DFT results

## NiSbS2Te2 [P-6m2, no. 187]
PET-OMat-S (machine-learned potential) results
remark: without LO-TO splitting
highest zone-center phonon frequency: 456 cm-1

## beta-Si3N4 [P63/m], -2.4% biaxial strain in the (0001) plane
DFT (PBE) results
remark: doubtful: it includes the strain energy of another functional's geometry
energy relative to the unstrained cell: 29.64 meV/atom

## Pb6S5Se [C2/m, no. 12], ε_biax = +3% in the (100) plane
GLLB-SC results
computed smallest direct gap: 0.753 eV

## Ta2AgNaO6 [R3, no. 146]
MACE-MPA-0 (machine-learned potential) results
elastic constant C44: 56.95 GPa
Poisson's ratio (Hill average): 0.279
longitudinal speed of sound in a polycrystal: 5.387 km/s
transverse speed of sound in a polycrystal: 2.980 km/s
elastic Debye temperature: 427.3 K

## TlAsI4 [Cmmm]
revPBE+D3(BJ) results
volume: 41.4 Å³/atom

## Ti2La2O7 [Cmc2_1, no. 36], -2.4% uniaxial deformation along [010]
DFT (PBEsol) results
mean electron effective mass: 1.39 m_e

## Pb2SeTe [P4mm, no. 99], uniaxially strained by +1% along [001], zero transverse strain
r2SCAN meta-GGA results
mean distance to the nearest neighbour: 3.026 Å
shortest distance from Te to its first shell of neighbours: 3.144 Å
longest distance from Te to its first shell of neighbours: 3.376 Å

## Ni6PtFe [P4/mmm, no. 123], -0.75% uniaxial deformation along [001]
DFT (PBE) results
mean transverse strain: 0.281 %

## FeTe [P63/mmc]
PET-OMat-S (machine-learned potential) results
volume: 20.6 Å³/atom

## BN [Fmm2, no. 42], -1.2% uniaxial deformation along [100]
LDA (VWN) results
remark: doubtful: it includes the strain energy of another functional's geometry
energy relative to the unstrained cell: -1.610 meV/atom

## In2SnS2Te2 [I-4m2, no. 119], at the lattice parameters of SnBi2S2Te2
DFT-LDA results
density of states within about 0.2 eV of the Fermi level: 0.383 states/eV per atom

## GaSb2PAs2 [I-4m2], on the lattice of GaAl2PAs2
DFT (PBE) results
density of states within about 0.2 eV of the Fermi level: 0.517 states/eV per atom

## TaVCSi [R3m, no. 160], ε_biax = -1.2% in the (0001) plane
MACE-MPA-0 (machine-learned potential) results
volume: 12.9 Å³/atom

## C15 HfV2 [Fd-3m], +2% biaxial strain in the (001) plane
DFT (PBE) results
density of states within about 0.2 eV of the Fermi level: 2.074 states/eV per atom

## TaCrN2 [P3m1]
MACE-MPA-0 (machine-learned potential) results
shear modulus (Hill average): 68.68 GPa
Young's modulus (Hill average): 185.8 GPa
elastic constant C11: 359.3 GPa
elastic constant C12: 229.5 GPa
elastic constant C13: 138.3 GPa
elastic constant C33: 243.8 GPa

## ZnHgCdSe3 [Imm2, no. 44], at the lattice parameters of CdHgZnS3
DFT-LDA results
mean distance to the nearest neighbour: 2.410 Å
mean distance from the Se site to its 4 nearest neighbours: 2.443 Å

## WTiO5 [Amm2, no. 38]
DFT (PBE) results
volume: 13.3 Å³/atom

## alpha-HgI2 [P42/nmc]
DFT-LDA results
computed smallest direct gap: 0.986 eV
lab value: band gap = 2.1 eV (tetragonal (red), single crystal)

## AgSbPCl [Amm2, no. 38], at a pressure of 4.5 GPa
r2SCAN+rVV10 results
computed band gap: 0.00 eV

## dolomite-type BaB2TiO6, uniaxially strained by +3% along [0001], zero transverse strain
DFT (PBEsol) results
computed band gap: 2.59 eV

## ZrTiO4 [P2/c], -1% biaxial strain in the (010) plane
MACE-MPA-0 (machine-learned potential) results
volume: 13.3 Å³/atom

## AlGa2As3 [P3m1, no. 156], 33% unlike-species pairs, P3m1 ordering
r2SCAN+D3(BJ) results
remark: doubtful: it includes the strain energy of another functional's geometry
energy relative to the P3m1 order with 17% unlike pairs: 0.794 meV/atom

## wurtzite ZnS [P63mc]
GW (G0W0@PBE) results
computed smallest direct gap: 3.210 eV
lab value: band gap = 3.91 eV (2H, 2 K, gap at Gamma)

## Hf5ZrN6 [P4/mmm]
MACE-MPA-0 (machine-learned potential) results
remark: without LO-TO splitting
highest zone-center phonon frequency: 466 cm-1